* Li2SiSeO6 (space group R3): AFQMC E_coh 4.633 eV atom⁻¹
* SnSi5N8 (space group F-43m): AFQMC E_coh 5.584 eV atom⁻¹
* sodium oxide (Na2O) (space group R-3m): AFQMC E_coh 2.959 eV atom⁻¹; vs measured: Na2O (Fm-3m): cohesive energy = 3.03 eV per atom (heats of formation)
* SbPS2Se2 (space group P1): AFQMC E_coh 3.075 eV atom⁻¹
* carbon dioxide phase III: AFQMC E_coh 5.695 eV atom⁻¹
* CaInBr3 (space group R3m): AFQMC E_coh 3.415 eV atom⁻¹
* CHN (space group I4mm): AFQMC E_coh 4.650 eV atom⁻¹
* arsenic sulfoiodide (AsSI) (space group P-1): AFQMC E_coh 2.640 eV atom⁻¹
* Si3H12AlN (space group R3m): AFQMC E_coh 3.103 eV atom⁻¹
* SrPb2As2 (space group P-3m1): AFQMC E_coh 3.173 eV atom⁻¹
* COSe (space group R3m): AFQMC E_coh 4.633 eV atom⁻¹
* CsBH2F2 (space group P-4m2), Pmm2 order with 67% unlike pairs: AFQMC E_coh 3.970 eV atom⁻¹
* PbH2S2 (space group P-3m1): AFQMC E_coh 3.079 eV atom⁻¹
* BaMgO2 (space group P4/mmm): AFQMC E_coh 4.475 eV atom⁻¹
* KBaSb (space group F-43m): AFQMC E_coh 2.805 eV atom⁻¹
* sodium hydrogen selenide (NaHSe) (space group P21/m): AFQMC E_coh 2.733 eV atom⁻¹
* tin monosulfide (SnS) (space group P21/m): AFQMC E_coh 3.721 eV atom⁻¹; vs measured: SnS (Pnma): cohesive energy = 682 kJ/mol, or 3.53 eV per atom (heats of formation)
* AsOF (space group P21): AFQMC E_coh 3.878 eV atom⁻¹
* rubidium bromide (RbBr) (space group R3m): AFQMC E_coh 3.070 eV atom⁻¹; vs measured: RbBr (Fm-3m): cohesive energy = 3.05 eV per atom
* LiTlO (space group Pmmn): AFQMC E_coh 3.506 eV atom⁻¹
* trimethylamine borane (C3H12BN) (space group R3m): AFQMC E_coh 3.819 eV atom⁻¹
* boron nitride (BN) (space group Fmm2): AFQMC E_coh 6.777 eV atom⁻¹; vs measured: BN (zincblende, F-43m): cohesive energy = 6.7 eV per atom
* BaPbO2 (space group P4/mmm): AFQMC E_coh 4.605 eV atom⁻¹
* cubic CaSiO3 perovskite (space group Pm-3m): AFQMC E_coh 6.094 eV atom⁻¹
* potassium cyanide (KCN) (space group Pmmn): AFQMC E_coh 4.838 eV atom⁻¹
* bromosilane (SiH3Br) (space group Cmc21): AFQMC E_coh 2.913 eV atom⁻¹
* silver aluminum sulfide (AgAlS2) (space group R-3m): AFQMC E_coh 4.015 eV atom⁻¹
* Na2GaH5 (space group P4/mmm): AFQMC E_coh 2.164 eV atom⁻¹
* beta-quartz germanium dioxide: AFQMC E_coh 4.906 eV atom⁻¹; vs measured: GeO2 (phase not stated): cohesive energy = 5.01 eV per atom (heats of formation)
* InSbSe2 (space group R3m): AFQMC E_coh 2.963 eV atom⁻¹
* lithium gallium selenide (LiGaSe2) (space group P-4m2): AFQMC E_coh 3.504 eV atom⁻¹
* CaH2S2 (space group P-3m1): AFQMC E_coh 3.575 eV atom⁻¹